crystal & symmetry & functional & result \\
\hline
Tl2CePuS4 & P2/m & r²SCAN+rVV10 & density-of-states mass of conduction electrons 6.7 m_e; effective density of states at the conduction band edge at 300 K 4.3e+20 cm^-3; energy difference from the first conduction band to the next with the same spin 0.06 eV; hole density-of-states effective mass 27 m_e; effective density of states for holes at T = 300 K 3.6e+21 cm^-3; energy separation to the next valence band of the same spin 0.55 eV \\
BaCuPS4 & I-4, no. 82 & r²SCAN+rVV10 & density-of-states mass of conduction electrons 4.9 m_e; effective density of states at the conduction band edge at 300 K 2.7e+20 cm^-3; energy separation between the two lowest conduction bands 0.69 eV; valence-band hole effective mass 5.5 m_e; hole density-of-states effective mass 10 m_e; effective density of states for holes at T = 300 K 8.5e+20 cm^-3 \\
Cs2PtBr4 & P4/mmm, no. 123 & r²SCAN+rVV10 & density-of-states mass of conduction electrons 1.5 m_e; effective density of states at the conduction band edge at 300 K 4.5e+19 cm^-3; energy separation between the two lowest conduction bands 2.93 eV; valence-band hole effective mass 9.7 m_e; hole density-of-states effective mass 12 m_e; effective density of states for holes at T = 300 K 9.9e+20 cm^-3 \\
RbCoNbSe3 & P2_1/m, no. 11 & r2SCAN & density-of-states mass of conduction electrons 1.8 m_e; effective density of states at the conduction band edge at 300 K 5.9e+19 cm^-3; energy difference from the first conduction band to the next with the same spin 0.12 eV; valence-band hole effective mass 2.7 m_e; hole density-of-states effective mass 5.3 m_e; effective density of states for holes at T = 300 K 3.1e+20 cm^-3 \\
AsS5F & P1, no. 1 & r²SCAN+rVV10 & density-of-states mass of conduction electrons 0.86 m_e; effective density of states at the conduction band edge at 300 K 2e+19 cm^-3; energy separation between the two lowest conduction bands 0.69 eV; valence-band hole effective mass 0.77 m_e; hole density-of-states effective mass 1.0 m_e; effective density of states for holes at T = 300 K 2.7e+19 cm^-3 \\
C14H18N4O2 & P-1, no. 2 & r²SCAN+rVV10 & density-of-states mass of conduction electrons 15 m_e; effective density of states at the conduction band edge at 300 K 1.4e+21 cm^-3; energy separation between the two lowest conduction bands 0.00 eV; valence-band hole effective mass 10 m_e; hole density-of-states effective mass 8.8 m_e; effective density of states for holes at T = 300 K 6.5e+20 cm^-3 \\
RbAlSi3O8 & P-1, no. 2 & r2SCAN & density-of-states mass of conduction electrons 0.49 m_e; effective density of states at the conduction band edge at 300 K 8.7e+18 cm^-3; energy separation between the two lowest conduction bands 2.40 eV; valence-band hole effective mass 8.0 m_e; hole density-of-states effective mass 9.5 m_e; effective density of states for holes at T = 300 K 7.3e+20 cm^-3 \\
C12H18N8O6 & P-1 & r²SCAN+rVV10 & density-of-states mass of conduction electrons 9.3 m_e; effective density of states at the conduction band edge at 300 K 7.2e+20 cm^-3; energy separation between the two lowest conduction bands 0.00 eV; valence-band hole effective mass 7.8 m_e; hole density-of-states effective mass 9.6 m_e; effective density of states for holes at T = 300 K 7.4e+20 cm^-3 \\
MgZn2O3 & Imm2, no. 44 & r2SCAN & density-of-states mass of conduction electrons 0.27 m_e; effective density of states at the conduction band edge at 300 K 3.6e+18 cm^-3; valence-band hole effective mass 1.6 m_e; hole density-of-states effective mass 2.7 m_e; effective density of states for holes at T = 300 K 1.1e+20 cm^-3; energy offset between the first and second valence bands 0.02 eV \\
MnWF6 & R-3, no. 148 & r²SCAN+U & density-of-states mass of conduction electrons 12 m_e; effective density of states at the conduction band edge at 300 K 1e+21 cm^-3; energy difference from the first conduction band to the next with the same spin 2.18 eV; absolute energy difference between the majority- and minority-spin conduction band edges 1.04 eV; valence-band hole effective mass 9.8 m_e; hole density-of-states effective mass 9.2 m_e \\
Li8HfO6 & R-3, no. 148 & r2SCAN & density-of-states mass of conduction electrons 7.4 m_e; effective density of states at the conduction band edge at 300 K 5.1e+20 cm^-3; energy separation between the two lowest conduction bands 0.14 eV; valence-band hole effective mass 2.7 m_e; hole density-of-states effective mass 3.7 m_e; effective density of states for holes at T = 300 K 1.8e+20 cm^-3 \\
K3Ni2AsO6 & C2/m, no. 12 & r²SCAN+U & density-of-states mass of conduction electrons 0.46 m_e; effective density of states at the conduction band edge at 300 K 7.9e+18 cm^-3; energy difference from the first conduction band to the next with the same spin 0.69 eV; valence-band hole effective mass 12 m_e; hole density-of-states effective mass 12 m_e; effective density of states for holes at T = 300 K 1.1e+21 cm^-3 \\
Rb2LaNpO6 & Fm-3m, no. 225 & r2SCAN & density-of-states mass of conduction electrons 48 m_e; effective density of states at the conduction band edge at 300 K 8.3e+21 cm^-3; energy separation between the two lowest conduction bands 0.82 eV; valence-band hole effective mass 1.7 m_e; hole density-of-states effective mass 4.8 m_e; effective density of states for holes at T = 300 K 2.6e+20 cm^-3 \\
NiSe2O5 & C2/c, no. 15 & r²SCAN+U+rVV10 & density-of-states mass of conduction electrons 1.6 m_e; effective density of states at the conduction band edge at 300 K 4.9e+19 cm^-3; energy difference from the first conduction band to the next with the same spin 0.19 eV; valence-band hole effective mass 4.5 m_e; hole density-of-states effective mass 6.5 m_e; effective density of states for holes at T = 300 K 4.2e+20 cm^-3 \\
Ca2MnSbO6 & P-1, no. 2 & r²SCAN+U & density-of-states mass of conduction electrons 1.8 m_e; effective density of states at the conduction band edge at 300 K 6.2e+19 cm^-3; energy difference from the first conduction band to the next with the same spin 0.66 eV; absolute energy difference between the majority- and minority-spin conduction band edges 1.33 eV; valence-band hole effective mass 1.3 m_e; hole density-of-states effective mass 0.95 m_e \\
Cs2Na3Cl5 & Immm, no. 71 & r²SCAN+rVV10 & density-of-states mass of conduction electrons 0.58 m_e; effective density of states at the conduction band edge at 300 K 1.1e+19 cm^-3; energy separation between the two lowest conduction bands 1.20 eV; valence-band hole effective mass 11 m_e; hole density-of-states effective mass 18 m_e; effective density of states for holes at T = 300 K 1.9e+21 cm^-3 \\
CBrF3 & P2_1/c, no. 14 & r²SCAN+rVV10 & density-of-states mass of conduction electrons 3.7 m_e; effective density of states at the conduction band edge at 300 K 1.8e+20 cm^-3; energy separation between the two lowest conduction bands 0.10 eV; valence-band hole effective mass 8.8 m_e; hole density-of-states effective mass 14 m_e; effective density of states for holes at T = 300 K 1.3e+21 cm^-3 \\
La4Ti3O12 & P-1, no. 2 & r2SCAN & density-of-states mass of conduction electrons 2.0 m_e; effective density of states at the conduction band edge at 300 K 6.9e+19 cm^-3; energy separation between the two lowest conduction bands 0.58 eV; valence-band hole effective mass 3.8 m_e; hole density-of-states effective mass 6.2 m_e; effective density of states for holes at T = 300 K 3.9e+20 cm^-3 \\
K2AgCaCl5 & Cmc21 & r²SCAN+rVV10 & density-of-states mass of conduction electrons 0.48 m_e; effective density of states at the conduction band edge at 300 K 8.4e+18 cm^-3; energy separation between the two lowest conduction bands 0.67 eV; valence-band hole effective mass 3.4 m_e; hole density-of-states effective mass 4.3 m_e; effective density of states for holes at T = 300 K 2.2e+20 cm^-3 \\
Ba2LaAg5O6 & C2/m, no. 12 & r2SCAN & density-of-states mass of conduction electrons 0.94 m_e; effective density of states at the conduction band edge at 300 K 2.3e+19 cm^-3; energy separation between the two lowest conduction bands 0.33 eV; valence-band hole effective mass 1.7 m_e; hole density-of-states effective mass 3.4 m_e; effective density of states for holes at T = 300 K 1.5e+20 cm^-3 \\
SrZnPdF6 & P312, no. 149 & r2SCAN & density-of-states mass of conduction electrons 15 m_e; effective density of states at the conduction band edge at 300 K 1.5e+21 cm^-3; energy difference from the first conduction band to the next with the same spin 0.00 eV; absolute energy difference between the majority- and minority-spin conduction band edges 1.75 eV; valence-band hole effective mass 15 m_e; hole density-of-states effective mass 9.9 m_e \\
BaO & P6_3/m, no. 176 & r²SCAN+rVV10 & density-of-states mass of conduction electrons 0.59 m_e; effective density of states at the conduction band edge at 300 K 1.1e+19 cm^-3; energy separation between the two lowest conduction bands 1.25 eV; valence-band hole effective mass 2.1 m_e; hole density-of-states effective mass 3.4 m_e; effective density of states for holes at T = 300 K 1.6e+20 cm^-3 \\
Cs2AlBSe4 & C2 & r²SCAN+rVV10 & density-of-states mass of conduction electrons 1.7 m_e; effective density of states at the conduction band edge at 300 K 5.7e+19 cm^-3; energy separation between the two lowest conduction bands 0.58 eV; valence-band hole effective mass 1.7 m_e; hole density-of-states effective mass 3.3 m_e; effective density of states for holes at T = 300 K 1.5e+20 cm^-3 \\
MgZn3Se4 & I-42m, no. 121 & r2SCAN & density-of-states mass of conduction electrons 0.15 m_e; effective density of states at the conduction band edge at 300 K 1.5e+18 cm^-3; energy separation between the two lowest conduction bands 1.19 eV; valence-band hole effective mass 0.80 m_e; hole density-of-states effective mass 2.4 m_e; effective density of states for holes at T = 300 K 9.1e+19 cm^-3 \\
Na3PaCl7 & Cm & r²SCAN+rVV10 & density-of-states mass of conduction electrons 21 m_e; effective density of states at the conduction band edge at 300 K 2.3e+21 cm^-3; energy difference from the first conduction band to the next with the same spin 0.00 eV; absolute energy difference between the majority- and minority-spin conduction band edges 0.45 eV; hole density-of-states effective mass 25 m_e; effective density of states for holes at T = 300 K 3.1e+21 cm^-3 \\
FrLiSO3·2H2O & Cm & r2SCAN & density-of-states mass of conduction electrons 1.3 m_e; effective density of states at the conduction band edge at 300 K 3.6e+19 cm^-3; energy separation between the two lowest conduction bands 1.04 eV; valence-band hole effective mass 5.2 m_e; hole density-of-states effective mass 7.8 m_e; effective density of states for holes at T = 300 K 5.5e+20 cm^-3 \\
K2Ca(SO4)2 & R-3m, no. 166 & r2SCAN & density-of-states mass of conduction electrons 0.70 m_e; effective density of states at the conduction band edge at 300 K 1.5e+19 cm^-3; energy separation between the two lowest conduction bands 0.35 eV; valence-band hole effective mass 7.1 m_e; hole density-of-states effective mass 7.7 m_e; effective density of states for holes at T = 300 K 5.4e+20 cm^-3 \\
RbAuUTeSe2 & Cmcm & r²SCAN+rVV10 & density-of-states mass of conduction electrons 5.9 m_e; effective density of states at the conduction band edge at 300 K 3.6e+20 cm^-3; energy difference from the first conduction band to the next with the same spin 0.01 eV; valence-band hole effective mass 1.6 m_e; hole density-of-states effective mass 2.5 m_e; effective density of states for holes at T = 300 K 9.8e+19 cm^-3 \\
C15H17N3 & P-1 & r²SCAN+rVV10 & density-of-states mass of conduction electrons 7.0 m_e; effective density of states at the conduction band edge at 300 K 4.7e+20 cm^-3; energy separation between the two lowest conduction bands 0.01 eV; valence-band hole effective mass 11 m_e; hole density-of-states effective mass 10 m_e; effective density of states for holes at T = 300 K 8.4e+20 cm^-3 \\
Nb2Ru3Sn2 & R3m, no. 160 & r2SCAN & density-of-states mass of conduction electrons 0.68 m_e; effective density of states at the conduction band edge at 300 K 1.4e+19 cm^-3; energy separation between the two lowest conduction bands 0.75 eV; valence-band hole effective mass 0.76 m_e; hole density-of-states effective mass 1.3 m_e; effective density of states for holes at T = 300 K 3.9e+19 cm^-3 \\
CsZnAcF6 & Imma & r2SCAN & density-of-states mass of conduction electrons 0.49 m_e; effective density of states at the conduction band edge at 300 K 8.6e+18 cm^-3; energy separation between the two lowest conduction bands 1.62 eV; valence-band hole effective mass 2.8 m_e; hole density-of-states effective mass 6.7 m_e; effective density of states for holes at T = 300 K 4.4e+20 cm^-3 \\
K2Zn2Si8O19 & C2, no. 5 & r2SCAN & density-of-states mass of conduction electrons 0.54 m_e; effective density of states at the conduction band edge at 300 K 1e+19 cm^-3; energy separation between the two lowest conduction bands 1.36 eV; valence-band hole effective mass 11 m_e; hole density-of-states effective mass 15 m_e; effective density of states for holes at T = 300 K 1.4e+21 cm^-3 \\